compound  symmetry  system  functional  energy relative to the unstrained cell [meV/atom]  mean in-plane stress, positive in tension [GPa]
Be2CdZn2S5  R3m  +3% biaxial strain in the (11-20) plane, other dimensions held  r2SCAN meta-GGA  18.86  5.077